Task: estimate the DFT-PBEsol result for HfNbTi₂Si₄ (Pmmm) (at 5 GPa).
Answer: near-Fermi-level density of states (DOS, window half-width ≈ 0.2 eV) 0.534 states/eV per atom